Compound, Space group, System, Method, Result
RaAl₂Br₆, #146, lattice fixed to that of RaGa₂Br₆, r²SCAN+D3(BJ), mean distance to the nearest neighbour 2.474 Å; mean distance from the Al site to its 4 nearest neighbours 2.405 Å
NaPN2, I-42d, on the lattice of CuPN2, r²SCAN, mean distance to the nearest neighbour 1.745 Å; mean distance from the Na site to its 4 nearest neighbours 2.174 Å
Cd₃Hg₂Se₅, #160, lattice fixed to that of Cd₃Hg₂S₅, r²SCAN, mean distance to the nearest neighbour 2.551 Å; mean distance from the Se site to its 4 nearest neighbours 2.554 Å
GePb₂Si₂C₄Sn, #1, "uniaxial ε_[001] = +1%, ε⊥ = 0", HSE06, mean distance to the nearest neighbour 2.055 Å; shortest distance from Sn to its first shell of neighbours 2.196 Å; longest distance from Sn to its first shell of neighbours 2.267 Å
TiS₂, #186, "biaxially strained by +2.4% in the (0001) plane, cell otherwise fixed", r²SCAN+D3(BJ), mean distance to the nearest neighbour 2.436 Å; shortest distance from S to its first shell of neighbours 2.435 Å; longest distance from S to its first shell of neighbours 2.438 Å
NaDyS₂, #166, "biaxially strained by +2% in the (112̄0) plane, cell otherwise fixed", PBEsol, mean distance to the nearest neighbour 2.782 Å; shortest distance from Dy to its first shell of neighbours 2.728 Å; longest distance from Dy to its first shell of neighbours 2.747 Å
SrHfN2, P4/nmm, on the lattice of BaHfN2, r²SCAN, mean distance to the nearest neighbour 2.209 Å; mean distance from the Sr site to its 5 nearest neighbours 2.870 Å
Cs₂PbZn₂Se₄, #12, lattice fixed to that of Cs₂PbZn₂S₄, PBEsol, mean distance to the nearest neighbour 2.699 Å; mean distance from the Se site to its first shell of neighbours 2.468 Å
MgHgCdS₃, #44, lattice fixed to that of MgHgZnS₃, r²SCAN, mean distance to the nearest neighbour 2.430 Å; mean distance from the Cd site to its 4 nearest neighbours 2.475 Å
Zn3Si, Pmmm, on the lattice of Cu3Si, PBEsol, mean distance to the nearest neighbour 2.479 Å; mean distance from the Zn site to its 12 nearest neighbours 2.546 Å
PtCd5, Cmmm, on the lattice of PtAu5, PBEsol, mean distance to the nearest neighbour 2.815 Å; mean distance from the Cd site to its 12 nearest neighbours 2.869 Å
Pd₄Se, #114, "uniaxial ε_[001] = +3.6%, ε⊥ = 0", r²SCAN, mean distance to the nearest neighbour 2.478 Å; shortest distance from Se to its first shell of neighbours 2.478 Å; longest distance from Se to its first shell of neighbours 2.557 Å